Sc at the Σ5 (210)[001] symmetric tilt grain boundary in fcc Rh, one solute atom per 0.81 nm² by DFT-r2SCAN (remark: not checked against measurements; the host has moments that may be an artifact) → free-surface segregation energy from a substitutional site in bulk Rh (negative if bound) (solute at its most stable site on either fracture surface) -0.86 eV
sulfur segregated at the Rh(111)∥TiN(001) coincidence interface, 1.00 nm² of interface per solute atom, surface cell ratio 16:11, relative rotation 4.3°, residual TiN strain 2.4% / -0.8% by DFT-r2SCAN (remark: not checked against measurements; an idealized interface, with no sites tried inside the TiN; the host has moments that may be an artifact) → free-surface segregation energy from a substitutional site in bulk Rh (negative if bound) (solute on the TiN fracture surface) -1.90 eV